{"formula": "the gas-phase protolysis MoHCp2F + HF → MoCp2F2 + H2", "xc": "transition-state theory with Eckart tunneling on PBE0-D3(BJ)//ωB97X-D3(BJ)", "remark": "the same calculation in ωB97M-V missed its lab check on rates", "log10 k at 100 °C (high-pressure limit, k in cm³ molecule⁻¹ s⁻¹)": -38.0, "log10 k at 200 °C (high-pressure limit, k in cm³ molecule⁻¹ s⁻¹)": -32.6, "log10 k at 300 °C (high-pressure limit, k in cm³ molecule⁻¹ s⁻¹)": -29.1, "log10 k at 400 °C (high-pressure limit, k in cm³ molecule⁻¹ s⁻¹)": -26.5}
{"formula": "single zinc adatom at an A-type step, with its square microfacet, on Ru(0001)", "xc": "transition-state theory on PBEsol", "remark": "the same calculation in r2SCAN+rVV10 missed its lab check on barriers; only a scale, as the barrier is under 3 kT", "terrace hopping rate per path at 100 °C [s⁻¹]": 9.4e+10, "terrace hopping rate per path at 250 °C [s⁻¹]": 2.2e+11, "terrace hopping rate per path at 400 °C [s⁻¹]": 3.6e+11}
{"formula": "bare Mo(110) surface", "case": "band of the C-H stretch of CH bonded to two C and two Mo (the lower in wavenumber of 2 such; one mode per cell) at the reacting site after the step aniline → NHPh* + H* (aniline dissociates at a bond to H), 1.1 nm² surface cell", "xc": "r2SCAN+rVV10", "remark": "such values missed their lab check in r2SCAN+rVV10; the product may have lower forms", "harmonic normal-mode frequency [cm⁻¹]": 2913, "anharmonic wavenumber estimated from a Morse potential [cm⁻¹]": 2768, "harmonic wavenumber ν̃ of the deuterated analogue (D instead of H) [cm⁻¹]": 2146}
{"formula": "RhSi", "sg": "#62", "case": "Pd diffusing by the vacancy mechanism, substitutional on the Rh site, paired with a Rh vacancy, b < a < c setting", "xc": "r²SCAN", "remark": "this method missed its lab check; an upper bound", "activation energy of diffusion at a fixed vacancy concentration [eV]": 2.90}